compound & system & theory & remark & binding energy (positive if bound) relative to 2 separate atoms of interstitial F 5.8 Å into the amorphous HfO2 (Fermi level at the VBM of amorphous La2O3) [eV] \\
\hline
O vacancy decorated with 2 F atoms near the amorphous La$_2$O$_3$/amorphous HfO$_2$ interface & in the amorphous HfO$_2$, 0.5 Å away from interface 1 & DFT (r2SCAN) & one site in one model; a lower structure may be missing; includes a wider rearrangement of the stack; its depth differs with its charge; not checked against measurements & 4.83 \\